Simulation summary

* InBSF4 [F-43m]: DFT-PBEsol electronic DOS in a window of about ±0.2 eV centered on the Fermi energy 0.074 states/eV per atom
* Au5HCl4 [I4/mmm], pressure: 4.5 GPa: DFT (LDA) (remark: doubtful: the gap is so narrow that the bands may be crossed or inverted) calculated band gap 0.1 eV
* PtPdGe [P-62m]: SevenNet-l3i5 (machine-learned potential) bulk elastic modulus 158 GPa
* triphylite (lithium iron(II) phosphate): DFT-PBEsol (remark: not the ground state) enthalpy of formation -2.0 eV per atom [observed: formation enthalpy -1616 kJ/mol (triphylite, 298 K)]